Simulation summary

When BaAl2Se2Te2 in Cccm (+1% uniaxial strain along [100]) is calculated with r²SCAN, the lattice constant a is 6.585 Å, the lattice constant b is 11.86 Å, the lattice constant c is 11.90 Å, the density is 4.321 g/cm³, the mean distance to the nearest neighbour is 2.628 Å and the shortest distance from Ba to its first shell of neighbours is 3.531 Å.

When Al4P2AsSb in R3m is calculated with GGA-PBEsol, the lowest optical phonon at the zone centre (negative if imaginary) is 48.44 cm⁻¹, the mean lattice thermal conductivity at 300 K is 22.17 W/(m K), the lattice thermal conductivity across the c axis at 300 K is 28.14 W/(m K) and the mean lattice thermal conductivity at 300 K with a single isotope of each element is 22.32 W/(m K).

We ran PET-OMat-S (machine-learned potential) on trigonal CoCuGa2Ni in P3m1 and found that its elastic constant C44 is 39.41 GPa, its Poisson's ratio (Hill average) is 0.328, its longitudinal speed of sound in a polycrystal is 5.013 km/s, its transverse speed of sound in a polycrystal is 2.535 km/s and its elastic Debye temperature is 354.8 K.

We ran GGA-PBEsol on trigonal Hg3S2SnTe2 in P3m1 (at p = 6 GPa) and found that its density of states within about 0.2 eV of the Fermi level is 0.209 states/eV per atom.

When orthorhombic NiPdV4 in Cmmm ((001)-plane biaxial strain: -3%) is calculated with rMS-RPBEl, the density of states within about 0.2 eV of the Fermi level is 1.017 states/eV per atom.

We ran HSE06 on cubic TaAl3 (tantalum trialuminide) in Pm-3m (remark: doubtful: the k-mesh, or the interpolation on it, may be too coarse) and found that its density of states within about 0.2 eV of the Fermi level is 0.476 states/eV per atom and its mean Fermi velocity is 6.176 10⁵ m/s.

When Mn2N in P63/mmc is calculated with LDA, the density of states within about 0.2 eV of the Fermi level is 0.854 states/eV per atom.

We ran HISS on monoclinic ClCsI3KPd in Pm and found that its mean electron mass is 0.70 electron masses.

When tetragonal AgGaSe4Zn2 in I-42m (uniaxially strained by -1.2% along [110]) is calculated with r²SCAN+D4, the volume is 23.4 Å³ per atom.

When tetragonal Ga2MgZn2 in I4/mmm is calculated with MACE-MPA-0 (machine-learned potential), the lowest optical phonon at the zone centre (negative if imaginary) is 69.58 cm⁻¹.

When orthorhombic Ca2NiPdZn in Imm2 (at p = 5 GPa) is calculated with GGA-PBEsol, the volume is 18.4 Å³ per atom.

We ran GGA-PBEsol on trigonal MoPt2Se4Te2 in P-3m1 and found that its net moment is 0.00 μB per atom.

When Ta2CrCu in Fm-3m is calculated with GAM (remark: without LO-TO splitting), the top optical phonon is 255 cm⁻¹.

When cubic CdF6Th in Fm-3m is calculated with GGA-PBEsol (remark: without LO-TO splitting), the top optical phonon is 584 cm⁻¹.

We ran DSH on trigonal AsBiO6Sr in P312 and found that its calculated band gap is 4.90 eV.

When Rb2ZrBr6 in Fm-3m is calculated with rev-vdW-DF2, the energy of formation is -1.97 eV per atom.